First-principles data

1. the gas-phase reaction Sn(NEtMe)2 → Sn(NEtMe) + NEtMe: PBE0-D3(BJ) Sn-N bond length to the leaving ligand in the reactant 2.044 Å, overall Wiberg-Mayer bond order between the leaving ligand and the rest of the complex 0.98, relaxed stretching force constant of the bond being broken 270 N/m, Bader charge of the leaving ligand in the reactant -0.54 e, electronic dissociation energy to frozen fragments 260 kJ mol⁻¹
2. interstitial W in amorphous TaN, inserted into the largest voids, then relaxed, average over sites: DFT-r2SCAN (remark: a learned potential made the glass) q$_{Bader}$(W) at the energy minimum 0.77 e, atoms-in-molecules (AIM) volume of W at its stable site 15.6 Å3, magnetic moment of W at its equilibrium site 0.0 μB, nearest-neighbour distance from W at its equilibrium position 2.03 Å